Computed values

Within r2SCAN meta-GGA, OsAl (Pm-3m) (remark: not checked against measurements) is found to have a bulk ballistic conductance per unit area along [001] at 300 K of 1.26 ×10¹⁵ S/m². Within r2SCAN meta-GGA, Ta2N (P-3m1) (remark: not checked against measurements) is found to have a bulk ballistic conductance per unit area along [10-10] at 300 K of 0.706 ×10¹⁵ S/m². Within PBEsol + non-self-consistent spin-orbit coupling on rescaled r2SCAN geometries, hafnium(III) nitride (Fm-3m) (remark: not checked against measurements) is found to have a bulk ballistic conductance per unit area along [10-1] at 300 K of 1.15 ×10¹⁵ S/m². Within RPBE on rescaled r2SCAN geometries, Os2Al3 (I4/mmm) (remark: not checked against measurements) is found to have a bulk ballistic conductance per unit area along [110] at 300 K of 0.557 ×10¹⁵ S/m². tantalum(IV) carbide (Fm-3m) was studied in r2SCAN meta-GGA (remark: not checked against measurements), where its bulk ballistic conductance per unit area along [100] at 300 K equals 0.941 ×10¹⁵ S/m². Cu2Al3 (P-3m1) was studied in r2SCAN meta-GGA (remark: not checked against measurements), where its bulk ballistic conductance per unit area along [10-10] at 300 K equals 0.558 ×10¹⁵ S/m². Pd2Al3 (P-3m1) was studied in PBEsol on rescaled r2SCAN geometries (remark: not checked against measurements), where its bulk ballistic conductance per unit area along [10-10] at 300 K equals 0.570 ×10¹⁵ S/m². Within r2SCAN meta-GGA, OsSi (Pm-3m) (remark: not checked against measurements) is found to have a bulk ballistic conductance per unit area along [110] at 300 K of 0.457 ×10¹⁵ S/m². Al3Hf (I4/mmm) (TiAl3 prototype, Pearson symbol tI8) was studied in PBEsol + non-self-consistent spin-orbit coupling on rescaled r2SCAN geometries (remark: not checked against measurements), where its bulk ballistic conductance per unit area along [010] at 300 K equals 0.514 ×10¹⁵ S/m². Within PBEsol on rescaled r2SCAN geometries, diplatinum silicide (I4/mmm) (remark: not checked against measurements) is found to have a bulk ballistic conductance per unit area along [1-1-1] at 300 K of 0.813 ×10¹⁵ S/m².